DFT results

triclinic Sn₃ZnO₄ (P-1) | DFT (PBEsol) | average volume per atom: 17.1 Å3/atom
tetragonal CuZn₂AlSe₄ (I-42m), lead-for-aluminum substitution, substitution level 1/4 | DFT (PBE) | substitution energy E_sub: 2.06 eV
cubic zinc disulfide(001) surface (Pa-3), slab thickness = 12.0 Å | PW91 | E_vac − E_CBM: 3.71 eV
ZrTiTe4 (P2/m), Hf substituting for Ti, 1 in 4 | r²SCAN+rVV10 | DOS near E_F (about ±0.4 eV): 0.339 states/eV per atom
ferroelectric lithium tantalate(11-20) surface, slab thickness = 5.2 Å | PBE0@PBE | theoretical smallest direct gap: 6.339 eV; vs observed: bulk LiTaO3 (R3c): smallest direct gap = 4.9 eV (298 K)
rutile-type silica(110) surface, slab thickness = 9.0 Å | DFT (PBE) | average nearest-neighbor distance ⟨d_NN⟩: 1.746 angstrom | film thickness (nucleus to nucleus): 8.315 angstrom | closest atom–atom distance: 1.682 angstrom
tetragonal yttrium nickel borocarbide(100) surface (I4/mmm), slab thickness = 5.3 Å | DFT (PBEsol) | DOS near E_F (about ±0.2 eV): 0.524 states/eV per atom
trigonal CaGaGeH(11-20) surface (P3m1), slab thickness = 8.3 Å | r2SCAN meta-GGA | valence band maximum below the vacuum level: 4.29 eV
triclinic Ga₂AlAs₃ (P1), neutral missing aluminum atom (site 1 of 2), 24-atom host supercell, chemical potentials taken from the elemental phases | AM05 (remark: doubtful: it includes the strain energy of another functional's geometry) | defect formation energy: 3.58 eV
trigonal SrAl₂Si₂(10-11) surface (P-3m1), slab thickness = 9.8 Å | DFT (PBE) | work function Φ: 4.17 eV
chalcopyrite CuGaSe2 (I-42d), (110) surface, 8.1 Å film | DFT (PBE) | valence band maximum below the vacuum level: 5.14 eV
rhombohedral Hf₃Ge₃N₈ (R3), neutral hydrogen at an interstitial site, 28-atom host supercell, chemical potentials taken from the elemental phases | DFT (PBEsol) | defect formation energy: 0.55 eV
tetragonal BaCo₂As₂ (I4/mmm) | PW91 | DOS near E_F (about ±0.2 eV): 0.909 states/eV per atom | spin polarization near the Fermi level: 22.71 % | maximum local spin moment: 0.228 μ_B
willemite-II Si3N4 (I-43d), Ga substituting for Si, 8.33% Ga | DFT (PBE) | a-axis lattice constant: 6.536 angstrom | mean dopant–neighbour distance over the 4 closest atoms: 1.919 angstrom | change in average atomic volume: 2.244 %
γ''-iron mononitride(110) surface, slab thickness = 10.5 Å | WC | work function Φ: 5.05 eV
sinoite (disilicon dinitride oxide), (010) slab, slab thickness = 11.0 Å | HSEsol | theoretical smallest direct gap: 4.692 eV